Compound	Case	Functional	Remark	Result
hydrogenated amorphous silicon carbonitride (SiCN:H) with 39% H (modelled as Si36N22C28H54)	reaction Si-H + CH3OH → Si-OCH3 + H2 of one molecule with one Si-H bond, at one 1.49 Å bond picked as typical, with the attacked Si bonded to 1 H, 2 N and 1 C, and the leaving H to 1 Si	r²SCAN+rVV10	barely checked against measurements; the glass is a bond-switching model; probably about 0.2 eV too low, to judge by coupled cluster on molecules	transition-state energy relative to the gas-phase molecule and pristine glass 1.41 eV; transition-state energy above the molecule's lowest state beside the bond 2.00 eV
amorphous SiO$_{2}$ surface bearing 4.1 OH groups per nm²	reaction O-H* + Ru(EtCp)2 → O-Ru(EtCp)* + EtCpH (Ru(EtCp)2 = bis(ethylcyclopentadienyl)ruthenium) at a full inhibitor layer of bis(dimethylamino)dimethylsilane (bound by SiMe2(NMe2)2 + H* → SiC4H12N* + C2H7N; 2.1 per nm²), 1.45 nm² supercell	optB88-vdW//r²SCAN+rVV10	not checked against measurements; one patch of a glass that a learned potential made; the slab has a lower form	ΔE$_{TS}$ (vs. separated reactants) 1.93 eV; energy barrier with respect to the adsorbed state 3.03 eV; ΔE, separated reactants → adsorbed products 1.24 eV; ΔE, separated reactants → separated products 1.96 eV